Calculated properties

## Hf4TiSnSiGeO16 (space group Pmmm)
MACE-MPA-0 (machine-learned potential) results
remark: doubtful: the cell and its end members may not have kept one structure
mixing energy relative to Hf4Sn2SiGeO16 and Hf4Ti2SiGeO16 in the Pmmm structure: 11.79 meV/atom